formula, space group, case, theory, remark, result
Mg4 Pt4 Rh4 Sc1 Ti3, P-42m, -, HSE06, -, calculated band gap Eg 0.00 eV
CdMn₂Br₆ (cadmium manganese bromide), -, "neutral Mn-site vacancy in a sheet, 36 atoms/cell", r2SCAN, -, work function φ 6.38 eV
Ag1 Al2 Co2 Cu1 Ni2, Cmmm, -, r2SCAN, doubtful: it includes the strain energy of another functional's geometry, energy relative to the composition-weighted average of AlCoNiCu and AlCoNiAg in their Pmmm forms 9.647 meV atom⁻¹
Cr-Al compound CrAl, -, "(110) thin film, thickness: approx. 11 Å", LDA, doubtful, mean density of states in a window of roughly ±0.2 eV centred on EF 0.813 states/eV per atom; spin polarization near the Fermi level 0.95 %; maximum spin magnetic moment on a single atom 2.316 μ_B
Ti-Ni compound Ti₃Ni₅, P4/mmm, "(110)-oriented surface, 4.3 Å thick film", r²SCAN+rVV10, -, mean density of states in a window of roughly ±0.2 eV centred on EF 0.933 states/eV per atom
Ti-Co compound Ti₇Co₃, P6₃mc, "neutral Ti self-interstitial, 40 atoms/cell", PBEsol, -, mean density of states in a window of roughly ±0.4 eV centred on EF 1.186 states/eV per atom
ordered Hg₀.₅Zn₀.₅Se₀.₅Te₀.₅(100) surface, Pmn2₁, 4.3 Å thick film, PET-OMat-S (machine-learned potential), -, E_surf 0.11 J/m2
Mn-Co-Ni-Pd compound Mn₈Co₁₀NiPd, I4/mmm, -, BEEF-vdW, doubtful: it includes the strain energy of another functional's geometry, ΔHf 0.04 eV/atom
MgCd7Te8, Cm, -, RS-DDH, -, calculated largest energy gap near the Fermi level 1.513 eV; calculated occupied-unoccupied gap 1.513 eV
Tl5AgO2S, P4/mmm, -, r2SCAN, -, mean density of states in a window of roughly ±0.4 eV centred on EF 0.142 states/eV per atom
ordered In₀.₅Ga₀.₅S₀.₂₅Te₀.₇₅, R3m, "neutral Ga antisite on the Te site (next to 6 Ga), 32 atoms/cell", r2SCAN, -, mean density of states in a window of roughly ±0.4 eV centred on EF 0.341 states/eV per atom
Nb2MnSi2, P4/mbm, "Al substituting for Si, 1 in 12", r2SCAN, not the ground state, substitutional energy 0.73 eV
In-Sn compound InSn₂, I4/mmm, "(001)-oriented surface, 14.7 Å thick film", r2SCAN, doubtful, mean density of states in a window of roughly ±0.2 eV centred on EF 0.581 states/eV per atom
Zr₂PdGe₂ (zirconium palladium germanide), P4/mbm, -, SevenNet-l3i5 (machine-learned potential), -, atomic volume 18.3 Å^3/atom
SrRh2Zn2, I4/mmm, "(100) surface, 6.4 Å film", r2SCAN, -, E_surf 1.26 J/m2
Ta4AlC3, P63/mmc, "La substituting for Ta (6-fold site), 12.5% La", r²SCAN-L, -, mean density of states in a window of roughly ±0.4 eV centred on EF 0.277 states/eV per atom